Computed values

crystal & case & functional & remark & vertical charge transition level above the GaN VBM (charge 0 → +1) [eV] & relaxation energy after the vertical transition from charge 0 to +1 [eV] & ΔQ between the relaxed geometries of charge states +1 and 0 [amu^½ Å] \\
\hline
O vacancy close to the GaN(1-100)/SiO2 interface & 1.4 Å into the amorphous SiO2 from interface 2, at a site bonded to 2 Si & hybrid DFT (HSE06) & one site in one model; a metastable level; this method missed its lab check; includes rebonding & -0.02 & 1.19 & 12.2 \\